DFT results

## wurtzite SiC
r2SCAN results
energy relative to the P3m1 phase: 3.86 meV atom⁻¹